Compound	Space group	System	Theory	Remark	Result
InGaZnO4	P2/m	Si on Ga's site, Ga and Zn ordered in rows, charge +1, atom: O with 1 Si at 1.67 Å, 1 Ga at 2.00 Å and 1 Zn at 2.10 Å, 1.7 Å from the defect	PBEsol ΔSCF on r²SCAN geometries	such values missed their lab check	ΔE$_B$(O 1s) relative to the same site in the perfect lattice 0.96 eV; O 1s core-level shift with respect to the site-averaged pristine bulk value 1.22 eV
a-SiO$_2$ (4.1 OH/nm²)	-	O atom (in CO2; bonded to C, and to Si of the surface; accepting an H bond from O) of reacted CO2 (inserted into a surface Si-O bond), adsorbate coverage of 0.69 per nm²	r²SCAN ΔSCF on r²SCAN+rVV10 geometries	not checked against measurements; one small patch, and a learned potential made the glass; the surface is metastable, as it has a lower form; other products may be lower	O 1s core-electron binding energy shift (ΔCEBE) relative to O bound to C in an isolated CO$_2$ molecule -1.91 eV; initial-state component of the O 1s binding energy shift with respect to O bound to C in gaseous CO$_2$ -0.07 eV; final-state relaxation contribution to the O 1s chemical shift from oxygen bonded to carbon in the free CO$_2$ molecule -1.84 eV
adsorbate-free (111) surface of CoSi$_2$ with Si/Co/Si as its top three atomic layers	-	O atom (bonded to H and C) of intact adsorbed EtCOOH, adsorbate coverage of 0.91 per nm²	r²SCAN ΔSCF on r²SCAN+rVV10 geometries	not checked against measurements; at best metastable, as a reacted form is lower	core-level O 1s binding-energy shift (relative to O bonded to H and C in gaseous EtCOOH, after adding the adsorbate-free surface's work function) -1.27 eV; initial-state part of the O 1s shift (relative to O bonded to H and C in gaseous EtCOOH, after adding the adsorbate-free surface's work function) 2.02 eV; final-state (screening) part of the O 1s shift (relative to O bonded to H and C in gaseous EtCOOH, after adding the adsorbate-free surface's work function) -3.29 eV
a-HfO$_2$ (6.7 OH/nm²)	-	O atom (in CH2O; bonded to C, and to 2 Hf of the surface) of reacted HCHO (turned into CH3O2 (with OH from the slab, on Hf)), adsorbate coverage of 0.84 per nm²	HSE06 ΔSCF on r²SCAN+rVV10 geometries	not checked against measurements; one small patch, and a learned potential made the glass; other products may be lower	O 1s core-electron binding energy shift (ΔCEBE) relative to O bound to C in an isolated HCHO molecule -3.69 eV